We ran PBEsol (partly with r²SCAN force constants) + T-matrix and Boltzmann transport on Sb$_\text{Ge}$ in rutile GeO$_{2}$ (charge state +1, free-carrier scattering neglected, defect concentration 1 × 10²⁰ cm⁻³) (remark: the same calculation in r2SCAN missed its lab check on dopants that give free carriers; the defect's scattering is probably a little low) and found that its lattice thermal conductivity at 300 K (perpendicular to c) is 33.7 W/(m K) and its lattice thermal conductivity at 300 K (along c) is 55.1 W/(m K).